Q: What does HSE06 give for the carbon-magnesium pair (C_{B}–Mg_{B}) in h-BN (at the measured lattice, charge -1, spin 1/2, about C1 symmetry, nucleus: B with 3 N at 1.40 to 1.49 Å, 2.46 Å from the atom with the most spin) (remark: this charge is never the stable one)?
A: The nuclear quadrupole coupling constant of ¹¹B is 2.93 MHz, the asymmetry parameter η is 0.34, the spin density integrated over the atom's Voronoi cell is 0.113 electrons, the l = 0 projected spin population in the atom's PAW sphere is 0.004 electrons and the p-orbital spin population in the atom's PAW sphere is 0.060 electrons.